We ran transition-state theory on ωB97M-V//r2SCAN+rVV10 on the reaction O-H* + Ru(EtCp)(NC4H4) → O-Ru(EtCp)* + pyrrole (Ru(EtCp)(NC4H4) = (ethylcyclopentadienyl)(pyrrolyl)ruthenium) at a full inhibitor layer of (dimethylamino)trimethylsilane (bound by SiMe3(NMe2) + H* → SiC3H9* + C2H7N; 2.8 per nm²) on a-SiO₂ with a surface OH coverage of 4.1 per nm² (lateral cell area 1.45 nm², under 10 Pa of gas) (remark: not checked against measurements; one patch of a glass that a learned potential made; the slab has a lower form; with estimated vibrations) and found that its Arrhenius activation energy referenced to the adsorbed state at 250 °C is 0.67 eV, its log k (base 10, k in s⁻¹) for the surface reaction from the adsorbed state at 250 °C is 5.6 and its log10 of the reactive uptake coefficient at 250 °C is -9.6.
When the reaction Hf(NMe2)4 → Hf(NMe2)3* + NMe2* (Hf(NMe2)4 = tetrakis(dimethylamido)hafnium) at a full inhibitor layer of butanethiol (bound by BuSH → C4H9S* + H*; 0.8 per nm²) on HfO₂ (amorphous, bare surface) (lateral cell area 1.19 nm², under 10 Pa of gas) is calculated with transition-state theory on ωB97M-V//r2SCAN+rVV10 (remark: not checked against measurements; an unconfirmed saddle; one patch of a glass that a learned potential made; with estimated vibrations), the Arrhenius activation energy referenced to the adsorbed state at 250 °C is 1.52 eV, the log k (base 10, k in s⁻¹) for the surface reaction from the adsorbed state at 250 °C is -1.5, the log10(k_−1/s⁻¹) for the reverse step at 250 °C is 8.0 and the lg(rf / s⁻¹) per site, reverse reaction excluded, T = 250 °C is -1.5.
When the reaction [C8H17O3P]H* + MoCl5 → [C8H17O3P]MoCl4* + HCl at a full inhibitor layer of octylphosphonic acid (bound by OctPO3H2 → PC8H18O3* + ½ H2; 5.0 per nm²), less one molecule per cell, on bare TiN(100) surface (lateral cell area 1.78 nm², under 10 Pa of gas) is calculated with transition-state theory on rev-vdW-DF2//r2SCAN+rVV10 (remark: not checked against measurements; an unconfirmed saddle; each molecule is taken to wait as the bound ion; the adsorbed precursor is ionized, so this holds only at about one per cell; with estimated vibrations), the Arrhenius activation energy referenced to the adsorbed state at 400 °C is 1.73 eV and the log k (base 10, k in s⁻¹) for the surface reaction from the adsorbed state at 400 °C is -2.2.
We ran transition-state theory on rev-vdW-DF2//r2SCAN+rVV10 on the reaction Ru(EtCp)2 → C14H17Ru* + H* (by C-H scission; Ru(EtCp)2 = bis(ethylcyclopentadienyl)ruthenium) at a full inhibitor layer of (diethylamino)trimethylsilane (bound by SiMe3(NEt2) → SiC7H18N* + ½ H2; 1.9 per nm²), less one molecule per cell, on clean Ru(0001) surface (lateral cell area 1.57 nm², under 10 Pa of gas) (remark: not checked against measurements; an unconfirmed saddle; the inhibitors move aside, over an unknown barrier; with estimated vibrations) and found that its Arrhenius activation energy referenced to the adsorbed state at 250 °C is 0.81 eV, its log k (base 10, k in s⁻¹) for the surface reaction from the adsorbed state at 250 °C is 5.3, its log10(k_−1/s⁻¹) for the reverse step at 250 °C is 7.1 and its log10 of the reactive uptake coefficient at 250 °C is 0.0.
We ran transition-state theory on rev-vdW-DF2//r2SCAN+rVV10 on the reaction MoO2Cl2 → MoOCl2* + O* at a full inhibitor layer of aniline (bound by aniline → C6H6N* + H*; 2.7 per nm²) on NiSi(010) without adsorbates, in the Pnma convention that takes b as the shortest axis (lateral cell area 1.13 nm², under 10 Pa of gas) (remark: not checked against measurements; the slab has a lower form; with estimated vibrations) and found that its Arrhenius activation energy referenced to the adsorbed state at 400 °C is 1.12 eV, its log k (base 10, k in s⁻¹) for the surface reaction from the adsorbed state at 400 °C is 4.8, its log10(k_−1/s⁻¹) for the reverse step at 400 °C is 10.4 and its lg(rf / s⁻¹) per site, reverse reaction excluded, T = 400 °C is 4.1.
When the reaction RuO4 → RuO3(Cl)* + O* (insertion of its Ru=O into the surface's bond to Cl, with what it took from the surface in brackets, in which further bonds part too) on Cu(100), with half a layer of Cl in fourfold hollows (c(2×2)) (1.01 nm² cell, gas at 10 Pa) is calculated with transition-state theory on optB88-vdW//r2SCAN+rVV10 (remark: r2SCAN+rVV10 missed its lab check on sticking probabilities; a higher saddle may lie on the way; the saddle may be that of another motion), the Arrhenius activation energy referenced to the adsorbed state at 250 °C is 1.25 eV, the log k (base 10, k in s⁻¹) for the surface reaction from the adsorbed state at 250 °C is -1.7 and the lg(rf / s⁻¹) per site, reverse reaction excluded, T = 250 °C is -9.8.
When the reaction [C8H17O3P]H* + MoCl5 → [C8H17O3P]MoCl4* + HCl at a full inhibitor layer of octylphosphonic acid (bound by OctPO3H2 → OctPO3H2*; 4.5 per nm²), less one molecule per cell, on amorphous Al2O3 with 7.2 OH per nm² (1.11 nm² cell, gas at 10 Pa) is calculated with transition-state theory on r2SCAN+rVV10 (remark: not checked against measurements; from a constrained structure, not a true saddle; one patch of a glass that a learned potential made; the products lie above the transition state; the reference layer relaxed to a lower form; the slab has a lower form; with estimated vibrations), the Arrhenius activation energy referenced to the adsorbed state at 400 °C is 0.18 eV, the log10 A (s⁻¹), reaction from the adsorbed state, 400 °C is 10.3, the log k (base 10, k in s⁻¹) for the surface reaction from the adsorbed state at 400 °C is 9.0 and the log10 of the reactive uptake coefficient at 400 °C is -0.8.
When the reaction BuSH → SBu* + H* (by S-H scission; BuSH = butanethiol) on bare NiAl(110) (0.92 nm² cell, gas at 10 Pa) is calculated with transition-state theory on optB88-vdW//r2SCAN+rVV10 (remark: r2SCAN+rVV10 missed its lab check on sticking probabilities; an unconfirmed saddle; with estimated vibrations), the Arrhenius activation energy referenced to the adsorbed state at 250 °C is 0.25 eV, the log k (base 10, k in s⁻¹) for the surface reaction from the adsorbed state at 250 °C is 10.5, the log10(k_−1/s⁻¹) for the reverse step at 250 °C is 3.7 and the log10 of the reactive uptake coefficient at 250 °C is -0.2.
When the reaction C5H14NSi* + H2 → SiMe3(NMe2) + H* at a full inhibitor layer of (dimethylamino)trimethylsilane (bound by SiMe3(NMe2) → SiC5H14N* + ½ H2; 2.0 per nm²) on bare W(110) (1.48 nm² cell, gas at 10 Pa) is calculated with transition-state theory on r2SCAN+rVV10 (remark: this method missed its lab check on layers' densities and losses; the saddle may be that of another motion), the Arrhenius activation energy referenced to the adsorbed state at 250 °C is 0.27 eV, the log10 A (s⁻¹), reaction from the adsorbed state, 250 °C is 10.1, the log k (base 10, k in s⁻¹) for the surface reaction from the adsorbed state at 250 °C is 7.5, the log10(k_−1/s⁻¹) for the reverse step at 250 °C is 5.7 and the log10 of the reactive uptake coefficient at 250 °C is -4.6.